First-principles data

crystal & symmetry & method & CIE L* & a* & b* & C* (CIELAB color) \\
\hline
CuPtS$_2$ & Pmna & DFT (r2SCAN) & 67 & -3 & 8 & 9 \\